Calculated properties

Ta8B3C [P422]
functional: MACE-MPA-0 (machine-learned potential)
remark: doubtful: the cell and its end members may not have kept one structure
energy of mixing from Ta2B and Ta2C in the I4/mcm structure: 22.23 meV/atom